compound, symmetry, system, functional, remark, result
gaseous IF4⁺, -, "singlet, cation of: iodine tetrafluoride", ωB97X-D3(BJ), -, vibrational zero-point energy 0.270 eV; ω_min (harmonic) 129 cm⁻¹; highest harmonic frequency ω_max 778 cm⁻¹
"hydroxylated ZrO₂(1̄11) in the monoclinic phase, with 4.5 bridging OH/nm²", -, "acetic acid adsorbed, 1.33 nm² cell", transition-state theory on rev-vdW-DF2//r2SCAN+rVV10, not checked against measurements; includes a rearrangement of the surface, "activation energy of non-dissociative desorption at 250 °C (Arrhenius) 1.33 eV; lg(k_des/s⁻¹), molecular desorption, T = 150 °C 1.2; lg(k_des/s⁻¹), molecular desorption, T = 250 °C 4.2; lg(k_des/s⁻¹), molecular desorption, T = 350 °C 6.3; lg(k_des/s⁻¹), molecular desorption, T = 450 °C 7.7"
SiHCH₃* → CH₃* + SiH* on Si-terminated PtSi(011) (lattice parameters b < a < c), -, -, rev-vdW-DF2, not checked against measurements, ΔE_rxn (species adsorbed separately) -0.47 eV
an isolated pair of neutral C and Ca atoms, -, "lowest electronic state found, relative to the separate atoms", scalar-relativistic CCSD(T), not checked against measurements, interaction energy at a separation of 0.8 Å 67.89 eV; interaction energy at a separation of 0.9 Å 39.41 eV; interaction energy at a separation of 1 Å 23.42 eV; interaction energy at a separation of 1.1 Å 14.42 eV; interaction energy at a separation of 1.2 Å 9.218 eV; interaction energy at a separation of 1.3 Å 6.016 eV
Cl on O's site in amorphous In-Ga-Zn oxide (In:Ga:Zn = 5:1:3), -, "at an O site originally bonded to Zn at 2.10 Å, In at 2.10 Å, In at 2.12 Å, In at 2.33 Å, Fermi level at the conduction band minimum, against ½Cl2 and ½O2", DD-PBE0, a learned potential made the glass; not checked against measurements; one site in one model, "defect formation energy, q = +1 1.69 eV"
hafnium zirconate (HfZrO₄), Pc, "La on the Zr site, an ordered alloy, in its lowest form at each charge", DD-r2SCAN, not checked against measurements, "relaxation volume (charge state -1, electron reservoir at the VBM) 13.8 Å^3; defect relaxation volume in charge state -1 at EF = E_CBM 11.6 Å^3; dE_f/dε_∥ ((001) biaxial strain, tension positive, charge state -1, EF = E_VBM) -265 meV/%; formation energy strain slope, uniaxial tension ∥ [100], q = -1, EF − E_VBM = 0 -49 meV/%"
anatase TiO2 with 1 Al for Ti and 1 P for Ti in 8 formula units, -, "lowest arrangement found, stress-free, space group P1, the ideal anatase cell's axes a ≤ b, single domain at 0 K and fixed strain", r2SCAN+rVV10 with PBEsol's Born charges and ε∞, "this method missed its lab check; the cell is polar, so this may be a frozen ferroelectric's response", static relative permittivity εr (lowest principal value) 17.9; second-largest eigenvalue of the total (electronic + ionic) dielectric tensor 30.8; largest eigenvalue of the static dielectric tensor 42.3
wurtzite AlN with 8.33% B on the cation sublattice, -, "(0001) film at +2% biaxial strain, one quasi-random Al44B4N48 cell, lowest unconstrained path found for polarization reversal in 48 formula units", PBEsol, not checked against measurements, polarization switching barrier 76.8 meV per formula unit
Al2 Ir1 Li1, Fm3̄m, r2SCAN structure, HSE06 + Boltzmann transport with a constant mean free path, the same calculation in r2SCAN missed its lab check, "295 K ordinary Hall coeff. (low field, − for electrons, + for holes) 0.482 ×10⁻¹⁰ m³/C"
AlCpI adsorbed on Al-terminated Al3Ti(110), -, -, r2SCAN+rVV10//rev-vdW-DF2, the same calculation in rev-vdW-DF2 missed its lab check, "ΔEf [Al(s), CH₄(g), HI(g), H₂(g) reference] 3.76 eV"
zinc-blende SiGe, -, "B on the Ge site adjacent to a missing Si atom, an ordered alloy, charge +1, atom: Si with 1 B at 2.03 Å and 3 Ge at 2.43 to 2.44 Å, 2.0 Å from the defect", PBEsol ΔSCF on r2SCAN geometries, "such values missed their lab check; one k-point can split like atoms by about 0.3 eV; the frozen core may make Si's shifts 10 to 20% too large; less sure, as charge may have moved towards the hole", Si 2p XPS chemical shift relative to the defect-free host 0.10 eV
product complex (PC) for the ligand exchange In(CH₃)₃(g) + Al(C₂H₅)₃(g) → In(C₂H₅)(CH₃)₂(g) + Al(C₂H₅)₂(CH₃)(g), -, singlet, ωB97X-D3(BJ), -, length of the In–C bond that is cleaved in the reaction 4.26 Å; MBO of the In–C bond that breaks in the reaction 0.00; length of the Al–C bond that is cleaved in the reaction 3.88 Å; MBO of the Al–C bond that breaks in the reaction 0.00; indium–carbon distance for the bond that the reaction forms 2.15 Å; MBO(In–C) for the bond formed during the reaction 1.03
formation of the SnH₂F⁺/F⁻ ion pair in electron collisions with free SnH₂F₂ molecules, -, -, PBE0-D3(BJ)//ωB97X-D3(BJ), not checked against measurements, thermodynamic energy threshold E_thr at 0 K 9.76 eV
monoclinic hafnium(IV) oxide, -, K on the Hf site, DD-RSH-CAM, -, dNN(K–O) at q = -3 2.31 Å; displacement of K from the lattice site in charge state -3 0.11 Å
amorphous In-Ga-Zn oxide (In:Ga:Zn = 3:1:1), -, "O atom (neighbours Ga at 1.92 Å (which has 4 O), Zn at 1.99 Å (4 O), In at 2.15 Å (5 O), In at 2.48 Å (6 O); 2.55 Å from the defect) at an O vacancy (charge 0; the missing O was bonded to 2 In, 1 Ga and 1 Zn; nearest metals In at 1.4 Å, Ga at 1.7 Å, Zn at 2.5 Å, In at 2.5 Å and In at 3.7 Å), 1 eV broadening, energy scale calibrated to ZnO's measured peak", r2SCAN with a full core hole, not checked against measurements; a learned potential made the glass, absolute height of the 1st of 3 peaks in the oxygen K-edge absorption spectrum 1.19 Mb; O K-edge XAS peak cross-section (peak 2 of 3) 0.80 Mb; absolute height of the 3rd of 3 oxygen K-edge absorption peaks 0.45 Mb
reaction TaClBr₂(g) + e⁻ → TaBr₂⁺(g) + Cl(g) + 2e⁻, -, -, ωB97M-V//ωB97X-D3(BJ), not checked against measurements; a ground state's spin is unsure, thermodynamic energy threshold E_thr at 0 K 12.39 eV